With transition-state theory on HSE06-D3(BJ)//r2SCAN+rVV10 with a CCSD(T) cluster correction, we obtain for the reaction GeCl2(g) + Cl* → GeCl3* (insertion in a surface bond) at a surface Si atom on Cl:Si(001)-2×1 (A_cell = 2.36 nm²) (remark: not checked against measurements) a log10 of the gas-surface reaction rate per available site (s⁻¹) at a reactant partial pressure of 1 Torr and 400 °C of -4.7, a log10 of the gas-surface reaction rate per available site (s⁻¹) at a reactant partial pressure of 1 Torr and 600 °C of -3.3, a log10 of the gas-surface reaction rate per available site (s⁻¹) at a reactant partial pressure of 1 Torr and 800 °C of -2.4, a log10 of the gas-surface reaction rate per available site (s⁻¹) at a reactant partial pressure of 1 Torr and 1000 °C of -1.8, a common logarithm of the rate coefficient in s⁻¹ for reaction from the adsorbed state at T = 400 °C of 3.8 and a common logarithm of the rate coefficient in s⁻¹ for reaction from the adsorbed state at T = 600 °C of 5.6.